First-principles data

TASK predicts that a C vacancy near the interface of nitrided SiO2 on the polar faces of 4H-SiC (3.2 Å into the 4H-SiC from interface 2, the C face, (000-1), of 4H-SiC against nitrided SiO2, at a site bonded to 4 Si) (remark: one site in one model; includes a wider rearrangement of the stack; the carrier is trapped on other atoms nearby; involves a charge that breaks a bond of the interface's own; not converged with the cell's size; the same calculation in HSE06 missed its lab check) has an E(+2/+1) − E_V in terms of the 4H-SiC valence band edge of 0.42 eV.

RPBE//rev-vdW-DF2 gives MoO2Br2 on the (321) surface of molybdenum precovered with 16.2 boron atoms per nm² (simulation cell of 1.11 nm² in the surface plane) (remark: the same calculation in rev-vdW-DF2 missed its lab check on clean surfaces; it may split as it lands; an adsorbed state may be short-lived; the search may have missed a lower arrangement of the layer) a change in adsorption energy relative to the clean surface (positive = weaker binding) of 2.49 eV.

r2SCAN predicts that an O atom (bonded to 1 Ga and 3 Zn; 3.23 Å from the defect) at an O vacancy with one H 2.8 Å away (charge -1; as H on metal; the missing O was bonded to 3 Ga; the metals nearest to the vacant site are Ga at 1.5 Å, Ga at 1.6 Å, Ga at 2.5 Å, Zn at 3.3 Å and Zn at 3.7 Å) in gallium zinc oxide (amorphous, 1 Ga per 2 Zn) (remark: not checked against measurements; a learned potential made the glass; metals trap two of the electrons, and in HSE06 such forms are almost never as stable as charge +1; without the cell's charged background, about 0.2 eV higher per unit of positive charge; with the core hole its sign may differ) has an initial-state O 1s core-level binding energy shift relative to the O average in the defect-free film of 0.11 eV and an initial-state chemical shift of the O 1s XPS binding energy from the same atom's defect-free value of -0.53 eV.

r2SCAN gives wurtzite-structure AlN containing 4.17 at.% indium and 4.17 at.% yttrium relative to total cations (zero stress, single Al44In2Y2N48 SQS, homogeneous polarization switching via the nonpolar h-BN-like phase) (remark: the same calculation in r2SCAN+rVV10 missed its lab check; real films switch at far lower fields) an E_c (intrinsic, max. path slope, forward) of 32.0 MV/cm and an intrinsic E_c from the steepest slope of the path (backward) of 31.0 MV/cm.

r2SCAN gives an In atom (bonded to 4 O and 1 H; to 5 O without the defect; 1.87 Å from the defect) at interstitial H (charge -1; as H on metal; nearest metals In at 1.8 Å, In at 1.9 Å, In at 2.7 Å, In at 3.0 Å and Zn at 3.2 Å) in amorphous mixed oxide of indium, gallium and zinc in the atomic proportions 3:2:1 (remark: not checked against measurements; a learned potential made the glass; usually not the lowest form at this charge; without the cell's charged background, about 0.2 eV higher per unit of positive charge; with the core hole its sign may differ) an initial-state In 1s core-level binding energy shift relative to the In average in the defect-free film of 0.28 eV and an initial-state chemical shift of the In 1s XPS binding energy from the same atom's defect-free value of 0.45 eV.

r2SCAN gives the C-C pair (C_{S}–C_{S}) in 2H-tungsten disulfide (P63/mmc) (2H polytype, at the measured lattice, charge -2, D3h symmetry, local vibrational mode: the 5th highest of 5, mostly of atoms other than the defect's C and C, in a phonon gap) (remark: its lab check passed, but had no case like this) a harmonic wavenumber ν̃ of 195 1/cm and a harmonic frequency with both ¹²C atoms of the defect replaced by ¹³C of 195 1/cm.

r²SCAN ΔSCF on r²SCAN+rVV10 geometries gives a surface O atom (bonded to 2 Hf, and to Ga of the adsorbate; 0.7 Å below the adsorbate-free surface's top heavy atom) beside the adsorbed product of the step O-H* + O-Ga(OH)2* → (O)2Ga(OH)* + H2O (earlier: GaMe3 binds at O-H and loses Me as CH4, then H2O replaces the grafted group's Me with OH, releasing CH4 (twice)) on hydroxylated monoclinic HfO2(-111), with 2.3 terminal OH and 2.3 bridging OH per nm² (coverage 0.76 per nm²) (remark: its lab check passed, but had no case like this; the product may have lower forms) a binding energy E_b of the oxygen 1s level with respect to the vacuum level of the surface without adsorbates (calibrated to one measured line) of 535.20 eV, an O 1s binding energy shift relative to the substrate peak of -0.01 eV, an O 1s CLS in the initial-state approximation, relative to the substrate peak of -0.30 eV and an O 1s core-level shift from the substrate line (final-state part only) of 0.29 eV.

HSE06-D3(BJ)//r²SCAN+rVV10 predicts that the etch step (*Si)(*SiF)SiF2 + HCl(g) → (*Si)SiClF2 + *SiHF (HCl breaking the Si-Si chain bond; once the site has reacted with 1 F2) on Si(110), with one F on each top Si atom (1.25 nm² cell) (remark: r2SCAN+rVV10 missed its lab check on barriers) has an intrinsic activation barrier (referenced to the adsorbed reactants) of 1.75 eV, a relative TS energy (separated reactants = 0) of 1.53 eV, a reverse activation energy of 1.87 eV and a largest energy rise from any state to a later one on the reaction profile (overall barrier) of 1.75 eV.

transition-state theory with Eckart tunneling on PW6B95-D3(BJ)//ωB97X-D3(BJ) predicts that the gas-phase ligand exchange Ti(CH3)2Cp2 + AlCl3 → Ti(CH3)Cp2Cl + Al(CH3)Cl2 (remark: not checked against measurements; overstated, as the saddle lies below the reactants) has a log10 of the bimolecular rate constant in cm³/(molecule·s) at 100 °C (high-pressure limit) of -9.6, a log10 of the bimolecular rate constant in cm³/(molecule·s) at 200 °C (high-pressure limit) of -9.6, a log10 of the bimolecular rate constant in cm³/(molecule·s) at 300 °C (high-pressure limit) of -9.8 and a log10 of the bimolecular rate constant in cm³/(molecule·s) at 400 °C (high-pressure limit) of -10.4.

r2SCAN predicts that the nitrogen vacancy with added oxygen near the interface between Si3N4 and (001) silicon (0.3 Å into the a-Si3N4 from interface 1) (remark: one site in one model; the carrier is trapped on other atoms nearby; the defect moves or rebonds away from this site; includes a wider rearrangement of the stack; its depth differs with its charge; not checked against measurements) has a BE relative to gas-phase atomic O (E_F − E_V = 0 in Si, positive = favorable binding) of 10.59 eV.

RPBE//rev-vdW-DF2 gives the dissociation of adsorbed SiH3Cl into adsorbed SiH2Cl and H on CO-precovered Co/Si-terminated CoSi(100) (3.4 CO/nm²) (simulation cell of 1.17 nm² in the surface plane) (remark: not checked against measurements; it may split as it lands) a Δ_rE for separately adsorbed species of -0.02 eV.

rev-vdW-DF2//r²SCAN+rVV10 gives the reaction C2H2(g) → C2H2* (addition to dangling bonds; one C atom bonds to each site) at two top atoms that face each other across a trough (bare Ge and bare Ge) on otherwise H-covered Ge(110) (1.36 nm² cell) (remark: not checked against measurements) a ΔE_ads before reaction (negative if bound) of -0.31 eV and an energy change on going from the separated reactants to the product of -2.54 eV.

LAK ΔSCF on r²SCAN geometries predicts that a Mo atom (bonded to 2 O at 2.15 to 2.25 Å and 7 Mo at 2.54 to 3.12 Å; 3.0 Å from the defect's centre; in the electrode's outer plane) at La on Mo's site (0.6 Å outside the electrode's outer plane) in a stack of Mo(110)–amorphous Al2O3–Mo(110) junction with O added at an areal density of 6.2 nm⁻² (remark: atoms' shifts narrowly missed their lab check; one small model of the interface; the stack has a lower, rebuilt form) has a Mo 3d chemical shift relative to the same atom in the absence of the defect of -0.34 eV.

HSE06 on r²SCAN geometries predicts that an H atom (of a hydroxyl; nearest O at 0.991 and 1.80 Å; its O has Ga at 1.91 Å (which has 4 O), In at 2.29 Å (6 O), In at 2.33 Å (6 O)) at interstitial H (charge +1; as a hydroxyl; nearest metals Ga at 2.4 Å, Ga at 2.5 Å, In at 2.5 Å, Ga at 2.6 Å and In at 2.8 Å) in indium gallium oxide (amorphous, 1 In per 2 Ga) (remark: such values missed their lab check, which had only other elements; a learned potential made the glass) has a ²H quadrupole coupling C_Q (eQV_zz/h) of 0.218 MHz and a quadrupolar asymmetry of 0.01.

LAK on r²SCAN geometries gives an O atom (neighbours In at 2.13 Å (which has 6 O), In at 2.18 Å (5 O), In at 2.19 Å (6 O), In at 2.23 Å (4 O); 2.61 Å from the defect) at an O vacancy with one H 3.1 Å away (charge 0; as H on metal; the missing O was bonded to 3 In and 1 Zn; the metals nearest to the vacant site are In at 1.8 Å, In at 2.2 Å, In at 2.2 Å, In at 3.4 Å and In at 3.5 Å) in indium zinc oxide (amorphous, 2 In per 1 Zn) (remark: a learned potential made the glass; the structure isn't a minimum in HSE06; this form is never the stable one in HSE06) a s-orbital spin population in the atom's PAW sphere of 0.003 electrons and a p-orbital spin population in the atom's PAW sphere of 0.045 electrons.

finite-field PBEsol gives those unreacted O-H bonds that were held in place (6 per cell) around the step O-MoCl4* + H2S → O-MoCl3(SH)* + HCl (earlier: MoCl5 binds at O-H and loses Cl as HCl) on (101)-oriented alpha-cristobalite SiO2 with 4.9 Q3 Si-OH surface sites per nm² (lateral cell size 1.6 nm²) (remark: not checked against measurements; the product may have lower forms; each bond is taken as a local mode) a sum of the infrared intensities of their stretching vibrations after the step, for light polarized along the surface normal of 295 km/mol.